Calculated properties

Q: What does LAK on r2SCAN geometries give for an O atom (bonded to 2 In and 1 Ga; 3.83 Å from the defect) at an O vacancy (charge +2; the missing O was bonded to 2 In and 1 Ga; nearest metals In at 2.3 Å, In at 2.5 Å, Ga at 3.0 Å, In at 3.2 Å and Ga at 3.4 Å) in amorphous form of InGaZnO4 (remark: such values missed their lab check; a learned potential made the glass)?
A: The NQCC C_Q for ¹⁷O is 4.97 MHz.

Task: estimate the DFT-r2SCAN result for an O atom (bonded to 3 In and 1 Zn at 2.04 to 2.11 Å) in a-InGaZnO (In:Ga:Zn = 2:1:1) (defect-free, quenched sample 7) (remark: such values missed their lab check; a learned potential made the glass).
Answer: NQCC C_Q for ¹⁷O -3.09 MHz and asymmetry parameter η of the electric field gradient tensor 0.33